First-principles data

Al3ZnSr in I4mm, no. 107; r2SCAN; L* value 80; CIELAB a* 3; CIE b* -2; colour coordinate C* (CIELAB) 4
CaNiMoO9P2 in Pnma, no. 62; r2SCAN+U; formation energy -2.48 eV atom⁻¹
Ta2HfSi2 in P4/mbm, no. 127; r2SCAN; elastic constant C11 397 GPa; elastic constant C12 91.8 GPa; elastic constant C13 125 GPa; elastic constant C33 331 GPa; elastic constant C44 141 GPa; elastic constant C66 126 GPa
MgRh2Bi in Fm-3m; r2SCAN + SOC; total spin magnetisation (μ₀M_spin) 0.16 T
SnNiCu2Se4 in P1, no. 1; r2SCAN; Sn 5p orbital occupancy per atom 2.0; Se 4p orbital occupancy per atom 4.7; VBM-referenced center of mass of the occupied Se 4p partial DOS -3.75 eV
Ca7Rh2Au2 in Imm2; r2SCAN; K0 44 GPa
Co2LaGeP in I4mm, no. 107; r2SCAN; L* value 70; CIELAB a* 6; CIE b* -2; colour coordinate C* (CIELAB) 6
ZnPt4Sr2Si3 in P-4m2, no. 115; r2SCAN; elastic constant C11 176 GPa; elastic constant C12 80.4 GPa; elastic constant C13 110 GPa; elastic constant C33 172 GPa; elastic constant C44 50.9 GPa; elastic constant C66 10.3 GPa